First-principles data

zinc blende boron monophosphide, Sb_B, charge +2, no free-carrier scattering, 1e20 defects/cm³; PBEsol (partly with r2SCAN force constants) + T-matrix and Boltzmann transport (remark: the same calculation in r2SCAN missed its lab check on dopants that give free carriers; from a small supercell, whose images affect the defect strongly); avg. phonon-defect relaxation rate 1/τ_def (f = 1.5 THz): 0.72 ns⁻¹; avg. phonon-defect relaxation rate 1/τ_def (f = 2 THz): 3.2 ns⁻¹; avg. phonon-defect relaxation rate 1/τ_def (f = 3 THz): 93 ns⁻¹; avg. phonon-defect relaxation rate 1/τ_def (f = 4 THz): 360 ns⁻¹; avg. phonon-defect relaxation rate 1/τ_def (f = 6 THz): 64 ns⁻¹; avg. phonon-defect relaxation rate 1/τ_def (f = 8 THz): 110 ns⁻¹
amorphous multicomponent oxide with In, Ga and Zn cations in a mole ratio of 2:1:2, O atom (bonded to 1 In, 1 Ga and 1 Zn; 2.67 Å from the defect) at interstitial H (charge -1; as a hydroxyl; nearest metals Ga at 2.3 Å, In at 2.4 Å, In at 2.6 Å, Zn at 2.7 Å and In at 2.9 Å); LAK on r2SCAN geometries (remark: such values missed their lab check; a learned potential made the glass; metals trap two of the electrons, and in HSE06 such forms are almost never as stable as charge +1); NQCC C_Q for ¹⁷O: 4.43 MHz